Simulation summary

Au1 Cu1 In1 Sn3 (P3m1) / DFT-LDA / density of states within about 0.4 eV of the Fermi energy: 0.396 states/eV per atom
Co4 Ni2 Ru1 (I4mm), (100)-oriented surface, film thickness 5.0 Å / PET-OMat-S (machine-learned potential) (remark: doubtful: the cells may differ in a second way, such as a distortion that only some of them made, so their differences needn't come from the stated change) / surface formation energy: 2.35 J/m²
As2 B1 Ga1 (P3m1), neutral As-site vacancy (V(As)) (next to 3 B and 1 Ga), 36-atom supercell, elemental reference states / rMS-RPBEl (remark: doubtful) / energy of formation: 1.12 eV
Cr3C2 (Cmcm), Mn substituting for Cr (site 1 of 2), 1 in 18 / HSE / density of states within about 0.4 eV of the Fermi energy: 0.498 states/eV per atom
Al1 Ca1 Mg1 Pt2 (I-4m2), (100)-oriented surface, film thickness 12.3 Å / rev-vdW-DF2 / electron work function: 3.84 eV
Cl3 Cu1 Fr1 (C2/c) / GGA-PBEsol / calculated maximum gap around the Fermi energy: 3.110 eV / calculated E_LUMO − E_HOMO: 0.365 eV
Cr (Pm-3n), substitutional Mg (Mg(Cr)) (12-fold site), 12.5% Mg doping / HSE / density of states within about 0.4 eV of the Fermi energy: 0.339 states/eV per atom
Fe5Sn (C2/m), (110) surface, 14.2 Å film / r²SCAN / net magnetic moment μ: 2.27 μ_B/atom
BaTlSb (P63mc), (10-10) surface, 12.6 Å film / r²SCAN / E_vac − E_VBM: 3.29 eV
PtNiS4 (P2/m), sheet, 1 layer / N12-SX (remark: doubtful: this k-mesh is coarse for a metal) / electron affinity χ: 5.13 eV
Ca2SnO4 (Pbam), Re substituting for Sn, 1 in 4 / HSE / calculated E_LUMO − E_HOMO: 1.962 eV / total spin moment per cell: 3 μ_B / largest local spin magnetic moment μ_spin: 1.798 μ_B
Ca1 Mg2 Rh1 (Pnma) / GGA-PBEsol / a-axis length: 7.771 angstrom / lattice parameter b: 7.862 angstrom / unit-cell parameter c: 5.599 angstrom